Crystal, Space group, Case, Functional, Result
Sc3Se2P2, C2/m, -, optB88-vdW, DOS within ~0.2 eV of EF 0.410 states/eV per atom
ordered Si₀.₅Ge₀.₅, "P6̄m2, No. 187", -, r2SCAN, atomic volume 21.3 Å³/atom
Ti₅ZrC₆, "P4/mmm, No. 123", -, HSE06, DOS within ~0.4 eV of EF 0.104 states/eV per atom
AuNiCa, "Imma, No. 74", -, r2SCAN, DOS within ~0.2 eV of EF 0.454 states/eV per atom; polarization-averaged intraband plasma energy 3.424 eV; ρ × λ (directional average) 20.54 10⁻¹⁶ Ω m²
ordered Mg₀.₂Hg₀.₈S₀.₂Te₀.₈, "Imm2, No. 44", -3% [001] uniaxial strain, r2SCAN, lattice constant a 4.603 Å; lattice constant b 4.630 Å; length of lattice vector c 30.58 Å; ρ_calc 6.978 g/cc; mean nearest-neighbour distance 2.737 Å; shortest Hg–X distance (X in the first shell) 2.654 Å
CIN, "R3m, No. 160", P = 1 GPa, TASK, computed smallest valence-to-conduction band gap at the same k-point 5.421 eV
Cd4S2SeTe, R3m, "+1.5% uniaxial strain along [1-100], other dimensions held", PBEsol, lowest optical-branch frequency at the BZ center (negative for an imaginary mode) 24.97 cm^-1
Mg2Pb3S3Se2, R-3m, -, TM, formation enthalpy -0.88 eV atom⁻¹